Calculated properties

clean Ru(0001), reaction HfCl4 → HfCl3* + Cl* at a full inhibitor layer of HCOOH (bound by HCOOH → CHO2* + ½ H2; 7.6 per nm²), less one molecule per cell,, 1.57 nm² cell | rev-vdW-DF2//r2SCAN+rVV10 (remark: not checked against measurements; a lower path may exist; from a constrained structure, not a true saddle; the inhibitors move aside, over an unknown barrier; the top may be a constrained point on the way into the layer) | transition-state energy relative to the separated reactants: 0.17 eV | change in transition-state energy due to the inhibitor (inhibited − uninhibited, most favorable site on each): 2.49 eV
wz-GaN with a cation-site Gd concentration of 50%, stress-free, one quasi-random Ga24Gd24N48 cell | r2SCAN+rVV10 (remark: not checked against measurements) | piezoelectric coupling coefficient kt^2: 15.5 %